First-principles data

compound & space group & case & method & result \\
\hline
cubic perovskite CsCdF3 & Pm-3m & Hg substituting for Cd, 1 in 8 & PET-OMat-S (machine-learned potential) & ΔE_sub 2.35 eV \\
AgCuAl₂ (110) surface & P4mm & 8.0-Å-thick slab & LDA & vacuum work function 4.56 eV \\